First-principles data

When the band of the bend of OH bonded to Si (mixed with the Si-O stretch of OH bonded to Si; motion of the slab's own bonds; one mode per cell) at the reacting site before the step O-H* + Ir(EtCp)(cod) → O-Ir(cod)* + EtCpH (cod = 1,5-cyclooctadiene) on α-cristobalite SiO2(101) with a single-silanol density of 4.9 nm⁻² (A_cell = 1.6 nm²) is calculated with r2SCAN+rVV10, the relative contribution of the named vibration to the band is 61 %.